DFT results

Ru5CoPd3Pt [Pmm2] | MACE-MPA-0 (machine-learned potential) | formation enthalpy: 0.22 eV atom⁻¹